DFT results

r²SCAN predicts that 2 H at a regular Ge–Ge bond near the interface of GeO2 on Ge(001) [model 2] (Ge side of interface 1, d = 0.0 Å) (remark: one site in one model; the defect moves or rebonds away from this site; this method missed its lab check) has an O-H bond distance, charge state 0 of 0.980 Å, a harmonic O-H bond-stretching frequency, q = 0 of 3430 1/cm, an anharmonic O–H stretching frequency, charge state 0 of 3154 1/cm, a harmonic O–deuterium stretch wavenumber, q = 0 of 2497 1/cm and an anharmonic O-D LVM wavenumber, q = 0 of 2352 1/cm. r²SCAN predicts that Sn on Ga's site with added H near the interface of amorphous HfO2 on amorphous InGaZnO4 (2.4 Å into the amorphous InGaZnO4 from interface 2) (remark: one site in one model; this method missed its lab check) has an O-H bond distance, charge state +2 of 1.025 Å, a harmonic O-H bond-stretching frequency, q = +2 of 2536 1/cm, a harmonic O–deuterium stretch wavenumber, q = +2 of 1847 1/cm and an anharmonic O-D LVM wavenumber, q = +2 of 1483 1/cm. r²SCAN gives a complex of one oxygen vacancy and 2 hydrogen atoms near the interface of orthorhombic-phase Hf0.5Zr0.5O2(100) on amorphous SiO2 (1.8 Å deep in the o-phase Hf0.5Zr0.5O2, relative to interface 1) (remark: one site in one model; the passivant doesn't stay bonded at the defect; the defect moves or rebonds away from this site; this method missed its lab check) an O-H bond distance, charge state +4 of 0.964 Å, a harmonic O-H bond-stretching frequency, q = +4 of 3781 1/cm, an anharmonic O–H stretching frequency, charge state +4 of 3609 1/cm, a harmonic O–deuterium stretch wavenumber, q = +4 of 2753 1/cm and an anharmonic O-D LVM wavenumber, q = +4 of 2660 1/cm. r²SCAN predicts that O vacancy with 2 added H atoms near the amorphous HfO2/amorphous SiO2 interface (distance from interface 1 into the amorphous HfO2: 2.0 Å) (remark: one site in one model; this method missed its lab check) has an O-H bond distance, charge state +2 of 0.971 Å, a harmonic O-H bond-stretching frequency, q = +2 of 3620 1/cm, an anharmonic O–H stretching frequency, charge state +2 of 3408 1/cm, a harmonic O–deuterium stretch wavenumber, q = +2 of 2636 1/cm and an anharmonic O-D LVM wavenumber, q = +2 of 2523 1/cm.